Calculated properties

Formula; Space group; Case; Method; Remark; Result; observed
GaAl2As3; Cmcm; -; DFT (LDA); -; density of states within about 0.4 eV of the Fermi level 0.389 states/eV per atom; -
CaInAs; No. 156; -; DFT-PBE; without LO-TO splitting; top optical phonon 182 cm⁻¹; -
ordered In0.75Ga0.25N; No. 6; +3% uniaxial strain along [010], other dimensions held; GFN1-xTB (tight binding); -; "energy relative to the unstrained cell 5.547 meV/atom; uniaxial stress, positive in tension 3.591 GPa"; -
MnOBr; -; isolated sheet; DFT (r2SCAN); -; "density of states within about 0.2 eV of the Fermi level 0.340 states/eV per atom; spin polarisation near the Fermi level 100 %; largest spin moment on one atom 3.880 μB"; -
BaGaGeH; No. 156; +1.5% biaxial strain in the (11-20) plane; PET-OMat-S (machine-learned potential); -; "energy relative to the unstrained cell 2.806 meV/atom; mean in-plane stress, positive in tension 1.325 GPa"; -
InGaAlAs3; No. 8; -1% uniaxial strain along [001]; PBEsol+D3; -; calculated band gap 0.7 eV; -
Mn2AuZn; No. 123; +2.25% uniaxial strain along [110], other dimensions held; DFT-PBE; not the ground state; net moment 1.9 μB per atom; -
ordered HfSn0.5Ge0.5O4; No. 71; -0.5% biaxial strain in the (100) plane; DFT (r2SCAN); -; "longest distance from Hf to its first shell of neighbours 2.087 Å; strain normal to the (100) plane 0.320 %"; -
zinc-blende HgSe; F-43m; -2.4% biaxial strain in the (111) plane; PBEsol+D3(BJ)-ATM; -; lowest optical phonon at the zone centre (negative if imaginary) 136.7 cm⁻¹; -
SrCo2Sn2O8; No. 1; -; PBE+U; -; largest spin moment on one atom 3.020 μB; -
NbTa3P4; Pm; +1.2% uniaxial strain along [100]; DFT (LDA); -; density of states within about 0.2 eV of the Fermi level 0.425 states/eV per atom; -
Ti2CuAl; No. 123; +0.5% biaxial strain in the (001) plane; PET-OMAD-S (machine-learned potential); -; volume 15 Å³ per atom; -
ordered GeS0.5Te0.5; No. 8; -1% biaxial strain in the (100) plane; MACE-MPA-0 (machine-learned potential); -; "energy relative to the unstrained cell 1.030 meV/atom; mean in-plane stress, positive in tension -0.653 GPa"; -
SnC7; No. 215; -; revPBE; doubtful; mean electron mass 1.34 electron masses; -
antifluorite Mg2Pb; -; -; revPBE+D3(BJ); doubtful; density of states within about 0.2 eV of the Fermi level 0.078 states/eV per atom; -
Mg3Y2As4; P-43m; -; DFT-PBE; -; volume 29 Å³ per atom; -
Fe3CoPd3; I4mm; -; DFT (LDA); -; "density of states within about 0.2 eV of the Fermi level 0.858 states/eV per atom; spin polarisation near the Fermi level -52.75 %; largest spin moment on one atom 2.758 μB"; -
AuPdSn2; P-31m; -; MACE-MPA-0 (machine-learned potential); -; lowest optical phonon at the zone centre (negative if imaginary) 45.55 cm⁻¹; -
ordered ZnS0.5Se0.5; No. 8; +1.8% shear strain between [001] and [010]; DFT-PBEsol; doubtful: the differences between the cells may be largely numerical noise or rounding; mean electron mass 0.13 electron masses; -
ordered Ga0.75Al0.25As; No. 38; +6.75% shear strain between [100] and [010]; DFT-PBEsol; without LO-TO splitting; top optical phonon 360 cm⁻¹; -
wurtzite HgS; -; -; PBE0; -; calculated smallest direct gap 1.091 eV; HgS (P3121): band gap = 2.0 eV (red form)
K4PbP2; No. 166; -; DFT-PBEsol; -; "elastic constant C33 24.06 GPa; elastic constant C44 7.05 GPa; Poisson's ratio (Hill average) 0.276; longitudinal speed of sound in a polycrystal 3.013 km/s; transverse speed of sound in a polycrystal 1.676 km/s; elastic Debye temperature 166.8 K"; -
Hf2ZrNbO8; No. 115; -0.75% uniaxial strain along [110]; DFT (r2SCAN); -; "energy relative to the unstrained cell 0.858 meV/atom; uniaxial stress, positive in tension -3.164 GPa"; -
AlPO4; No. 82; -1.2% uniaxial strain along [110]; AM05; without LO-TO splitting; top optical phonon 1056 cm⁻¹; -